Simulation summary

compound & system & method & remark & Fermi level above the amorphous In$_2$O$_3$ VBM at which charge states -1 and -2 have equal formation energy [eV] \\
\hline
V_O with 2 N substituting for 2 adjacent O, near the amorphous HfO$_2$/amorphous In$_2$O$_3$ interface & 0.6 Å into the a-In$_2$O$_3$ from interface 1 & DFT-r2SCAN & one site in one model; one charge is only metastable; the glass itself may hold the carrier; the same calculation in HSE06 missed its lab check & 1.96 \\